Computed values

Formula & Space group & System & Method & Remark & Result \\
\hline
CH3C(CH2)C(CH3)CH3/Ru(0001) & - & - & rev-vdW-DF2 & this method missed its lab check & ΔE_form (ref. CH4(g) and H2(g)) 3.28 eV \\
the reactant complex of the gas-phase silylation RhCl3 + SiH4 → Rh(SiH3)Cl2 + HCl & - & singlet & PBE0-D3(BJ)//ωB97X-D3(BJ) & not checked against measurements; a ground state's spin is unsure & enthalpy at 298 K with respect to the infinitely separated reactants -82.6 kJ/mol \\
Ge (germanium) & Fd-3m & oxygen interstitial at the 30° Shockley partial, Burgers vector 1/6⟨112⟩, line along ⟨110⟩, glide plane (111), core structure: glide set, with its core atoms paired along the line, one defect per 16.1 Å of line & HSE06 on r2SCAN geometries & not checked against measurements; an electronic state is unsure & lowest-formation-energy charge state in the dislocation core, E_F at midgap 0.00 e; thermodynamically stable defect charge state in bulk, midgap Fermi level 0.00 e \\
GaN (gallium mononitride) & - & complex of a manganese substitutional on gallium and a vacant gallium site, μ_tot(q = +2) = 1 μB, μ_tot(q = +1) = 2 μB & DFT (r2SCAN) & the spin is unsure; may be a broken-symmetry spin state; this method missed its lab check & E(+2/+1) - E_VBM 0.00 eV; E_CBM - E(+2/+1) 2.36 eV \\
Re substituting for Mo at the Σ9 (114)[1-10] symmetric tilt grain boundary in bcc Mo & - & coverage of 1 Re per 0.21 nm² of grain boundary, strained in tension perpendicular to the boundary at 0 K without Poisson contraction, 36-site bicrystal supercell with a smallest lateral dimension of 4.5 Å and boundaries separated by 14 Å & DFT (r2SCAN) & - & mean lateral stress (at the highest normal stress, tension positive) 17.2 GPa; shear stress on the boundary plane (at the highest normal stress) 0.0 GPa \\
amorphous Si3N4, surface groups: 4.3 NH2/nm² + 4.3 NH/nm² & - & reaction [C7H5O2]* + MoCl5 → Cl* + [C7H5O2]MoCl4 at a full inhibitor layer of benzoic acid (bound by PhCOOH + NH2* → C7H5O2* + NH3; 4.3 per nm²), supercell area 1.16 nm², p_gas = 10 Pa & transition-state theory on HSE06-D3(BJ)//r2SCAN+rVV10 & not checked against measurements; from a constrained structure, not a true saddle; its edge-sharing tetrahedra may be unusually reactive; its electronic state is in doubt; one patch of a glass that a learned potential made; the slab has a lower form; with estimated vibrations & log10 of the rate constant from the adsorbed state in s⁻¹ at 400 °C -20.6 \\
O_i in a-In-Ga-Zn-O (In:Ga:Zn = 1:3:6) & - & at a site where it rests at charge 0 as a peroxide ion, with O bonded to Ga at 1.92 Å, Zn at 2.13 Å, Zn at 2.19 Å, and O bonded to Zn at 2.08 Å, Ga at 2.08 Å & hybrid DFT (HSE06) & a learned potential made the glass; not checked against measurements, and a related check on crystals missed; one site in one model; includes a lasting rearrangement of the glass & E(0/-2) - E_VBM 1.26 eV \\
baddeleyite-type hafnium(IV) oxide & - & complex of a silicon substitutional on hafnium and interstitial oxygen, charge state 0, at the O site coordinated by 4 Hf at 2.14–2.25 Å & DFT (r2SCAN) & - & Bader partial charge q on one hafnium atom lying 3.2 Å from the defect center 2.65 e; q_Bader(O) averaged over 2 atoms 3.7 Å from the defect center -1.33 e; q_Bader(Hf) averaged over 2 atoms 3.7 Å from the defect center 2.64 e; q_Bader(Hf) averaged over 2 atoms 3.8 Å from the defect center 2.66 e \\
Si(001) with an overlayer of SiO2 (model 3) & - & Si atom (bonded to 2 O at 1.65 to 1.66 Å and 2 Si at 2.31 to 2.35 Å; 0.7 Å from the defect's centre; 0.9 Å into the Si from the interface) at a regular Si-Si bond with added F (charge -1; 0.4 Å into the Si from the interface) in a stack & PBEsol ΔSCF on HSE06 geometries & atoms' shifts narrowly missed their lab check; one small model of the interface; the passivant doesn't stay bonded at the defect; the named bond stays whole, and another breaks; the frozen core made Si's shifts 12% too large in test molecules & Si 2p core-level shift relative to the mean binding energy inside defect-free Si 1.21 eV; Si 2p binding energy shift due to initial-state effects, relative to the line averaged over the silicon interior before the defect is introduced 0.54 eV; final-state component of the Si 2p CLS (vs. defect-free Si interior average) 0.67 eV \\
gaseous ZrFCl2 & - & name: dichlorofluorozirconium & ωB97X-D3(BJ) & - & harmonic vibrational frequency of mode 1 of 6 (ascending order) 64 cm^-1; harmonic vibrational frequency of mode 2 of 6 (ascending order) 90 cm^-1; harmonic vibrational frequency of mode 3 of 6 (ascending order) 134 cm^-1; harmonic vibrational frequency of mode 4 of 6 (ascending order) 384 cm^-1; harmonic vibrational frequency of mode 5 of 6 (ascending order) 434 cm^-1; harmonic vibrational frequency of mode 6 of 6 (ascending order) 668 cm^-1 \\
D022-TiGa3 & I4/mmm & - & RPBE + Boltzmann transport with electron-phonon scattering & the same calculation in r2SCAN missed its lab check & a-axis phonon-limited resistivity at 295 K 13.3 μΩ-cm; phonon-limited electrical resistivity along c at 295 K 14.9 μΩ-cm; resistivity due to phonon scattering at T = 295 K (1/σ_avg, with σ averaged over directions) 13.8 μΩ-cm; phonon-limited electron mean free path at 295 K, calculated as ρλ divided by the phonon-limited resistivity 10.8 nm \\
bare amorphous InGaZnO4 & - & Cl atom (bonded to Al, and to Zn of the surface) of intact adsorbed AlCl3, coverage 0.86 per nm² & HSE06 ΔSCF on r2SCAN+rVV10 geometries & its lab check passed, but had no case like this; one small patch, and a learned potential made the glass & Cl 2p3/2 binding energy (referenced to the vacuum level of the adsorbate-free surface, calibrated to one measured line) 204.60 eV \\
aqueous conversion of [Ti(C2O4)(OH)3(H2O)]⁻ (distorted octahedral, singlet, ligand bound by 2 carboxyl O) to [TiO(C2O4)(OH)(H2O)]⁻ (square pyramidal, singlet, ligand bound by 2 carboxyl O) & - & balanced by liquid water; ligand, in any protonation state: oxalate & ωB97M-V/SMD//B3LYP-D4 with no outer waters & not checked against measurements & change in standard Gibbs free energy at 25 °C 11.5 kJ/mol \\
the reaction SiBr2Cl* → SiBrCl* + Br* on Si-terminated TiSi(210) (axes b < c < a) & - & - & RPBE//rev-vdW-DF2 & - & reaction barrier measured from the adsorbed reactant 0.08 eV \\
neutral Be atom interacting with a neutral Mn atom in vacuum & - & spin treatment: unrestricted, state: lowest found & scalar-relativistic r2SCAN & spin-contaminated, so the true ground state's may differ & net number of unpaired spins at a separation of 2 Å 5; net number of unpaired spins at a separation of 2.2 Å 5 \\
trimethylindium on clean Cu(100) & - & coverage 0.99 per nm², reacted: split into InCH3 (on Cu) and 2 × CH3 (on Cu), 2 In-C bonds opened & r2SCAN+rVV10 & - & adsorbate Bader charge (all original atoms) -0.36 e; work function change upon adsorption -0.65 eV \\
Li-Ga co-doped wurtzite ZnO with 8.33% Li and 8.33% Ga on the cation sites & - & zero stress, single Zn40Li4Ga4O48 SQS, homogeneous polarization switching via the nonpolar h-BN-like phase & DFT (PBEsol) & the same calculation in r2SCAN+rVV10 missed its lab check; real films switch at far lower fields & intrinsic coercive field from the maximum slope of the switching path, forward 15.4 MV/cm; intrinsic coercive field for backward switching, from the steepest slope of the energy path 14.3 MV/cm \\
pre-reactive complex for gas-phase ligand exchange between Al(CH3)2Cl and SiH2Cl2 to form AlH(CH3)Cl and SiHCl2CH3 & - & multiplicity: singlet & PBE0-D3(BJ)//ωB97X-D3(BJ) & not checked against measurements & enthalpy at 298 K with respect to the infinitely separated reactants -33.4 kJ/mol \\
c-diindium trioxide & - & lithium substitutional on indium, In site with O coordination number 6 and average bond distance 2.19 Å, supercell moment 1 μB for charge +1, 0 μB for charge 0 & HISS & the same atoms are lower as another defect & mass-weighted structural difference ΔQ = (Σ m_i ΔR_i²)^½ between charge states +1 and 0 3.36 amu^½ Å; maximum atomic displacement between charge states +1 and 0 0.37 Å \\
AsCV2 & P6_3/mmc & DFT-r2SCAN optimised crystal structure & DFT (PBEsol) & - & average Fermi velocity 3.72 ×10⁵ m/s \\
reaction CFBrI(g) + e⁻ → CFBr(g) + I⁻(g) & - & - & PBE0-D3(BJ)//ωB97X-D3(BJ) & not checked against measurements & 0 K thermochemical threshold energy -1.41 eV \\
HBr adsorbed on bare Ta(110) & - & coverage 0.81 per nm², intact & rev-vdW-DF2 & at best metastable, as a reacted form is lower in r2SCAN+rVV10 & d_min(Br_ads-Ta_surf) 2.82 Å \\
unsupported (-111) nanosheet comprising 6 cationic layers of m-HfO2 (P21/c) & - & bare, defects per 44 Å²: 1 Be on Hf and 1 V_O, dopant position: middle layers & r2SCAN+rVV10 & not checked against measurements; the k-mesh can miss a band edge & depth of the valence band maximum below the higher of the two surface vacuum levels 6.79 eV; IE (lower-E_vac face) 6.41 eV; electron affinity of the surface with the higher vacuum level 3.43 eV; χ (surface with lower E_vac) 3.04 eV; calculated band gap E_g (counting any surface states) 3.37 eV \\
Si (elemental silicon) & - & niobium at an interstitial site, ground-state configuration in each charge state & DD-r2SCAN & - & one third of the trace of the isotropic elastic dipole tensor, Tr(P)/3, in the -1 charge state with the Fermi energy at the valence-band edge (positive if the defect expands the lattice) 3.1 eV \\